Hg2Zn3SeTe4 (R3m)
functional: Stillinger-Weber (force field)
volume: 29 Å3/atom

mercury zinc oxide (HgZnO2) (I-42d, #122)
functional: r2SCAN
volume: 14 Å3/atom

Fe-Pt-Pd-Ni compound FePtPd6Ni8 (Cmmm, #65)
functional: SevenNet-l3i5 (machine-learned potential)
volume: 13 Å3/atom

Cs2Hg2KRbTe2 (P4222, #93)
functional: PBEsol
volume: 40 Å3/atom